a free-standing (111) film of 4 cation layers cut from non-polar orthorhombic (Pbcn) ZrO2, indexed on a 5.0 × 5.6 × 5.2 Å cell, bare; r²SCAN+rVV10 (remark: not checked against measurements; the Pbcn crystal isn't quite a minimum; it may have no barrier to the lower form; only metastable); cation Bader charge averaged over cation layer 1 on both sides (layer 1 = outermost): 2.64 e; cation Bader charge averaged over cation layer 2 on both sides (layer 1 = outermost): 2.69 e
a free-standing (011) film of 12 cation layers cut from polar orthorhombic (Pca21) HfO2, polar axis c, with 1 × (F⁻ added on the positive face and O replaced by F on the negative face) per 37 Å² cell; r²SCAN+rVV10 (remark: not checked against measurements); average Bader charge per cation in cation layer 1 from the P+ surface: 2.63 e; average Bader charge per cation in cation layer 2 from the P+ surface: 2.64 e; average Bader charge per cation in cation layer 3 from the P+ surface: 2.66 e; average Bader charge per cation in cation layer 4 from the P+ surface: 2.66 e; average Bader charge per cation in cation layer 5 from the P+ surface: 2.66 e; average Bader charge per cation in cation layer 6 from the P+ surface: 2.66 e